1. IrRhAl2 in P4/mmm: DFT-PBEsol (remark: doubtful) DOS near E_F (about ±0.4 eV) 0.273 states/eV per atom